DFT results

* wurtzite AlN (space group P6_3mc, no. 186): HSE06@PBE calculated band gap 5.7 eV [expt.: band gap = 6.2 eV (2H, 300 K)]
* triclinic Zn4SSe3 (space group P1, no. 1), Cm ordering, 42% unlike pairs: HSE06@PBE calculated band gap 2.4 eV